First-principles data

Compound & Symmetry & Method & Cell volume per atom [A^3/atom] \\
\hline
AsInPSb & Pmm2 & GGA-PBEsol & 22.4 \\